First-principles data

| Formula | Case | Functional | Remark | Result |
|---|---|---|---|---|
| α-cristobalite SiO2(101) with 4.9 single silanols per nm² | band of the Si-O stretch of O bonded to Hf and Si (mixed with the motion of the slab's own bonds; one mode per cell) at the reacting site after the step O-H* + Hf(MeCp)2Me(OMe) → O-Hf(MeCp)2(OMe)* + CH4, 1.6 nm² cell | rev-vdW-DF2 | the product may have lower forms | mean length of the stretching bonds 1.610 Å |
| (0001)-oriented β-Si$_3$N$_4$ with 6.0 NH$_2$ and 6.0 NH surface species per nm² | band of the N-H stretch of weakly hydrogen-bonded NH bonded to two Si (one mode per cell) at the reacting site before the step N-H* + Hf(NMe2)4 → N-Hf(NMe2)3* + HNMe2, 1.5 nm² per periodic cell | rev-vdW-DF2 | - | mean length of the stretching bonds 1.032 Å |
| slab of Si(001) with an otherwise unterminated 2×1 surface | band of the Si-H stretch of SiH bonded to three Si (2 modes per cell) at the reacting site before the step H* + H* → H2(g) (at the two atoms of one dimer (Si-H and Si-H)), 2.4 nm² per periodic cell | rev-vdW-DF2 | - | mean length of the stretching bonds 1.504 Å |
| surface-hydroxylated α-Al$_2$O$_3$(0001) with bridge-bonded OH at an areal density of 15.3 nm⁻² | band of the Hf-O stretch of O bonded to C and Hf (one mode per cell) at the reacting site after the step O-H* + Hf(MeCp)2Me(OMe) → O-Hf(MeCp)2(OMe)* + CH4, 1.4 nm² per periodic cell | PBEsol | the product may have lower forms | mean length of the stretching bonds 2.006 Å |
| hydroxylated monoclinic HfO2(-111), with 2.3 terminal OH and 2.3 bridging OH per nm² | band of the O-H stretch of OH bonded to Hf (3 modes per cell) at the reacting site before the step O-H* + HfI4 → O-HfI3* + HI, 1.3 nm² cell | PBEsol | - | mean length of the stretching bonds 0.972 Å |
| H-covered Ge(111) | band of the symmetric As-H stretch of AsH2 bonded to Ge (one mode per cell) at the reacting site after the step AsH3(g) + H* → AsH2* + H2(g) (at a surface Ge atom), 1.2 nm² cell | r2SCAN+rVV10 | the product may have lower forms | mean length of the stretching bonds 1.523 Å; Cartesian force constant between the bond's two atoms (along the bond) 16.6 eV/Å² |
| hydroxylated bixbyite In$_2$O$_3$(111) surface with 3.4 bridging OH/nm² | band of the antisymmetric Mo-O stretch of O bonded to In and Mo (2 modes per cell) at the reacting site after the step O-H* + MoO2Cl2 → O-MoO2Cl* + HCl, 1.8 nm² per periodic cell | rev-vdW-DF2 | the product may have lower forms | mean length of the stretching bonds 1.743 Å |
| (2×1)-reconstructed Si$_{0.5}$Ge$_{0.5}$(100) surface with each dimer atom capped by a single H | band of the Si-H stretch of SiH bonded to three Ge (mixed with the Si-H stretch of SiH bonded to two Ge and Si; one mode per cell), 1.2 nm² per periodic cell | PBEsol | one random arrangement of the alloy | mean length of the stretching bonds 1.506 Å |
| AlN(10-10), with one NH2 on each top Al and one H on each top N | band of the N-H stretch of hydrogen-bonded NH bonded to Al and Hf (one mode per cell) at the reacting site after the step N-H* + HfCl4 → N-HfCl3* + HCl, 0.9 nm² cell | PBEsol | the product may have lower forms | mean length of the stretching bonds 1.052 Å |
| H-covered 4H-SiC(0001) with bilayer steps | band of the Si-H stretch of SiH bonded to three C (one mode per cell) at the reacting site before the step H* + H* → H2(g) (at an atom of a step's edge and the lower terrace's nearest (C-H and Si-H); with very narrow terraces), 2.6 nm² cell | r2SCAN+rVV10 | - | mean length of the stretching bonds 1.492 Å; Cartesian force constant between the bond's two atoms (along the bond) 15.4 eV/Å² |